DFT results

Q: What does rev-vdW-DF2 give for CH3NCHCH/CoSi(100) with mixed Co/Si termination?
A: The net adsorbate charge (Bader partitioning of the electron density) is -0.95 e, the adsorption-induced work function shift Δφ for a surface area of 1.17 nm² per adsorbate is -0.56 eV and the highest harmonic wavenumber of the adsorbate is 3001 cm^-1.

Q: What does a collision-limit estimate on ωB97M(2)//PBE0-D3(BJ) with Lindemann falloff give for the gas-phase reaction cyclo[C(CH3)CH2CH2CH2CH] → cyclo[C(CH3)CH2CH2CHCH] + H (remark: not checked against measurements)?
A: The log10 of the upper-bound rate coefficient in s⁻¹ (300 °C, 100 Pa N2 buffer gas) is -15.5.

Task: estimate the optB88-vdW//rev-vdW-DF2 result for CH2C(ads) → CHC(ads) + H(ads) on Si-terminated PtSi(011) (axes b < a < c) (remark: not checked against measurements; the surface itself rearranges).
Answer: reaction energy for separately adsorbed reactants and products -0.20 eV

Q: What does r2SCAN+rVV10 give for a surface Ru atom (bonded to 9 Ru, and to Si of the adsorbate; level with the adsorbate-free surface's top heavy atom; one of 2 alike) beside intact adsorbed SiH2 on clean Ru(0001) (surface coverage 0.99 nm⁻²) (remark: partly dissociated, with a bond stretched by over 18%; at best metastable, as a reacted form is lower)?
A: The minimum bond distance r_min(Ru–Ru) is 2.62 Å, the maximum Ru–Ru bond length is 2.76 Å and the surface–adsorbate Ru–Si bond length is 2.36 Å.

Task: estimate the PBEsol on rescaled r2SCAN geometries result for a free-standing (110) slab, 3 nm thick, of Ir in Fm-3m, No. 225 (22 ML, T = 300 K, I ∥ [1-10]) (remark: not checked against measurements).
Answer: ballistic conductance per unit width at E − EF = -0.2 eV 57.6 G₀/nm, ballistic conductance per unit width at E − EF = -0.1 eV 58.5 G₀/nm, ballistic conductance per unit width at E − EF = +0.1 eV 61.6 G₀/nm and ballistic conductance per unit width at E − EF = +0.2 eV 62.7 G₀/nm

Q: What does HSE06 (partly with r2SCAN force constants) + T-matrix and Boltzmann transport give for interstitial H in zinc-blende InP in F-43m (charge -1, no free-carrier scattering, 1e20 defects/cm³) (remark: the same calculation in r2SCAN missed its lab check on dopants that give free carriers; the defect's scattering is probably a little low; rough, as an atom is too loosely held to be harmonic; rough, as it relaxed to another structure than r2SCAN's; that move may be an artifact of one k-point)?
A: The average phonon-defect relaxation rate 1/τ at 0.5 THz, force-constant change only is 1.1 ns⁻¹, the average phonon-defect relaxation rate 1/τ at 1 THz, force-constant change only is 96 ns⁻¹, the average phonon-defect relaxation rate 1/τ at 1.5 THz, force-constant change only is 30 ns⁻¹, the average phonon-defect relaxation rate 1/τ at 2 THz, force-constant change only is 48 ns⁻¹ and the average phonon-defect relaxation rate 1/τ at 3 THz, force-constant change only is 36 ns⁻¹.

Task: estimate the r2SCAN ΔSCF on r2SCAN+rVV10 geometries result for an I atom (bonded to Ti of the surface; one of 2 alike) of reacted SiH2I2 (split into SiH2 (on Si and Ti) and 2 × I (on Ti)) on bare C54-TiSi2(001) (coverage 0.64 per nm²) (remark: its lab check passed, but had no case like this; the thin slab distorts; the surface is metastable, as it has a lower form; other products may be lower).
Answer: I 3d5/2 core-level binding energy (CLBE, Fermi-level reference, aligned to one measured peak) 618.95 eV

Task: estimate the transition-state theory with Eckart tunneling on PBE0-D3(BJ)//ωB97X-D3(BJ) result for the gas-phase conversion of SiH3N(CH3)2 to SiH3Cl via protonolysis by HCl with release of HN(CH3)2 (remark: the same calculation in ωB97M-V missed its lab check on rates; overstated, as the saddle lies below the reactants).
Answer: log₁₀ of the second-order rate constant (cm³ molecule⁻¹ s⁻¹) in the infinite-pressure limit at 100 °C -10.2, log₁₀ of the second-order rate constant (cm³ molecule⁻¹ s⁻¹) in the infinite-pressure limit at 200 °C -10.9, log₁₀ of the second-order rate constant (cm³ molecule⁻¹ s⁻¹) in the infinite-pressure limit at 300 °C -11.4 and log₁₀ of the second-order rate constant (cm³ molecule⁻¹ s⁻¹) in the infinite-pressure limit at 400 °C -11.7

Task: estimate the LAK on r2SCAN geometries result for bulk InAs (F-43m) in which Ge substitutes for 6.25% of the In (N_Ge = 1.1×10²¹ cm⁻³) (neutral dopants in a periodic supercell, lattice constants fixed at the undoped r2SCAN+rVV10 values, without SOC) (remark: not checked against measurements).
Answer: dopant scattering strength for electrons 1.19 eV from the band edge at scattering vector 1.03 Å⁻¹, as rms matrix element times cell volume 130 eV Å³

Task: estimate the r²SCAN result for an O atom (bonded to 2 In, 1 Ga and 1 Zn; 2.94 Å from the defect) at an O vacancy holding one H (charge +1; as H on metal; the missing O was bonded to 3 In and 1 Zn; nearest metals Zn at 2.1 Å, In at 2.1 Å, In at 2.6 Å, In at 2.8 Å and Ga at 3.0 Å) in amorphous form of InGaZnO4 (remark: such values missed their lab check; a learned potential made the glass; the structure isn't a minimum in HSE06).
Answer: electric quadrupole coupling constant C_Q of the O-17 nucleus 2.15 MHz and EFG asymmetry parameter η 0.20

Q: What does r2SCAN+rVV10 give for the reaction Si-CH3 + NH3 → Si-NH2 + CH4 of one molecule with one Si-CH3 bond in methylated silica glass (SiCOH) with equal numbers of methyl groups and Si atoms (simulation cell Si22C22O33H66) (product state for one representative 1.84 Å Si–C bond, attacked Si initially coordinated by 3 O and 1 C, leaving C by 3 H and 1 Si at 109°, 111° and 113° to that bond) (remark: the glass is a bond-switching model)?
A: The Bader effective charge of the Si being attacked is 3.22 e and the Bader charge on the N atom of the molecule is -1.62 e.

Q: What does r²SCAN give for arsenic substituting for germanium in rutile GeO2 (charge state -1) (remark: such values missed their lab check)?
A: The initial-state ΔEB(O 1s) w.r.t. perfect crystal (avg. of 4 atoms at r = 2.0 Å from defect center, lower-valued of 2 site types at this r) is -0.78 eV, the mean O 1s BE shift vs. defect-free bulk in the initial-state approximation (2 atoms 2.0 Å from the defect centre, higher-valued of 2 groups at this distance) is -0.59 eV, the initial-state chemical shift of the Ge 2p binding energy with respect to the defect-free host, averaged over 2 atoms located 2.9 Å from the center of the defect is -0.50 eV, the initial-state chemical shift of the O 1s binding energy with respect to the defect-free host, averaged over 4 atoms located 3.3 Å from the center of the defect is -0.24 eV and the initial-state chemical shift of the Ge 2p binding energy with respect to the defect-free host, averaged over 3 atoms located 3.4 Å from the center of the defect is -0.33 eV.